Computed values

LaCuS2 in Pnma was studied in sX-LDA, where its theoretical E$_g$ (direct) equals 2.587 eV.